formula; system; method; remark; length of the new Si-O bond in the product [Å]
methyl-terminated amorphous SiO₂ with residual OH (2.8 Si-CH₃ and 1.4 OH per nm²), a model of SiOCH; reaction O-H* + SiH2I2 → O-SiHI2* + H2, lateral cell area: 1.45 nm²; r2SCAN+rVV10; "one patch of a glass that a learned potential made; the slab may have a lower form"; 1.61
Si(111), with one H on each top Si atom; "etch step (*Si)SiF3 + H2O2(g) → *Si(OH) + SiF3(OH)(g) (H2O2 breaking the last Si-Si back bond; once the site has reacted with 2 HF), 1.15 nm² cell"; r2SCAN+rVV10; -; 1.67